crystal & symmetry & system & functional & remark & result \\
\hline
am-In2O3 & - & O atom (bonded to 4 In; 2.64 Å from the defect) at interstitial H (charge +1; as a hydroxyl; nearest metals In at 2.6 Å, In at 2.6 Å, In at 2.6 Å, In at 2.7 Å and In at 2.8 Å) & r2SCAN & such values missed their lab check; a learned potential made the glass; the sign means little, as η is near 1 & quadrupole coupling C_Q of ¹⁷O -2.05 MHz; field-gradient asymmetry η 0.98 \\
amorphous InGaZnO_x (In/Ga/Zn molar ratio 3/1/1) & - & O atom (bonded to 1 In, 1 Ga and 1 Zn at 1.82 to 2.13 Å), defect-free, quenched sample 8 & r2SCAN with semicore states & such values missed their lab check; a learned potential made the glass & quadrupole coupling C_Q of ¹⁷O 4.40 MHz \\
amorphous Ga-Zn oxide (Ga:Zn = 1:5) & - & O atom (bonded to 4 Zn; 3.09 Å from the defect) at an O vacancy holding one H (charge +1; as H on metal; the missing O was bonded to 1 Ga and 2 Zn; nearest metals Ga at 1.8 Å, Zn at 1.9 Å, Zn at 2.4 Å, Zn at 3.3 Å and Zn at 3.6 Å) & LAK on r2SCAN geometries & such values missed their lab check; a learned potential made the glass & quadrupole coupling C_Q of ¹⁷O -1.25 MHz \\
SiO2 (silicon dioxide) & P4_2/mnm, tetragonal & rutile-type structure, in tension along [100], other stresses relaxed & r2SCAN & past the first instability in r2SCAN & shortest Si-O distance (among the unstrained crystal's neighbours, at the highest stress) 1.73 Å; longest Si-O distance (among the unstrained crystal's neighbours, at the highest stress) 2.11 Å \\
a single Al adatom on Al(111) with Mg in a quarter of its top layer & - & - & transition-state theory on r2SCAN+rVV10 & not checked against measurements; the added element's arrangement is assumed & rate per path of hopping in the easiest direction (25 °C) 3.8 s⁻¹; rate per path of hopping in the easiest direction (100 °C) 1200 s⁻¹; rate per path of hopping in the easiest direction (250 °C) 840000 s⁻¹; rate per path of hopping in the easiest direction (400 °C) 3.2e+07 s⁻¹ \\
an O vacancy near the interface of Al2O3 on As-terminated In0.5Ga0.5As(001) & - & 3.6 Å into the amorphous Al2O3 from interface 2, the lower As-terminated (001) face of In0.5Ga0.5As against Al2O3, at a site bonded to 3 Al & HSE06 & one site in one model; shallow levels aren't counted; includes a wider rearrangement of the stack; a lower structure may be missing & stable charge across the gap of In0.5Ga0.5As 2 e \\
amorphous In-Ga-O with In:Ga = 2:1 & - & O atom (bonded to 2 In and 1 Ga at 1.88 to 2.12 Å), defect-free, quenched sample 4 & r2SCAN with semicore states & such values missed their lab check; a learned potential made the glass & quadrupole coupling C_Q of ¹⁷O 3.60 MHz \\
amorphous HfO2 with a surface OH density of 6.7 nm⁻² & - & band of the bend of OH bonded to Hf (mixed with the bend of OH bonded to two Hf; Hf-O stretch of OH bonded to two Hf; the lower in wavenumber of 2 such; one mode per cell), 1.2 nm² cell & rev-vdW-DF2 & not checked against measurements; one small patch, and a learned potential made the glass & infrared intensity (per cell, field normal to the surface) 6.7 km/mol \\
Ag(111) + 10.4 H/nm² (adsorbed on the bare surface) & - & reaction H(g) → H(surface), 0.86 nm² cell & rev-vdW-DF2//r2SCAN+rVV10 & r2SCAN+rVV10 missed its lab check & mean reaction energy (from zero up to this coverage) -2.24 eV \\
HfC (hafnium monocarbide) & Fm-3m, cubic & Cd impurity, rich limits set by the pure elements or spontaneous vacancies, ignoring other compounds & optB86b-vdW on r2SCAN geometries & not checked against measurements & equilibrium activation energy of diffusion as an interstitial, from its most stable site (Hf-rich) 7.66 eV; equilibrium activation energy of diffusion as an interstitial, from its most stable site (C-rich) 6.99 eV \\
NiAl/Zn0.67Mg0.33O/NiAl stack in short circuit ((0001)-oriented wurtzite film, Ni-terminated (001) electrodes) & - & 8 cation planes thick, ordered alloy with zigzag chains of the rarer cation, CsCl-type NiAl strained to fit the film, abrupt single-domain model & RPBE on r2SCAN+rVV10 geometries & not checked against measurements; a band edge is near the Fermi level in r2SCAN+rVV10, so carriers may spill into the film & out-of-plane electric field in the film (negative if it opposes the polarization) 2.3 MV/cm \\
amorphous InGaZnO_x (In/Ga/Zn molar ratio 3/1/2) & - & O atom (bonded to 1 In and 3 Zn; 3.10 Å from the defect) at an O vacancy with one H 2.8 Å away (charge -1; as H on metal; the missing O was bonded to 1 In, 1 Ga and 2 Zn; the metals nearest to the vacant site are Ga at 1.5 Å, In at 1.8 Å, Zn at 2.7 Å, Zn at 2.9 Å and Zn at 3.0 Å) & r2SCAN & such values missed their lab check; a learned potential made the glass; it may ionize in a larger cell; metals trap two of the electrons, and in HSE06 such forms are almost never as stable as charge +1 & quadrupole coupling C_Q of ¹⁷O 4.71 MHz; field-gradient asymmetry η 0.28 \\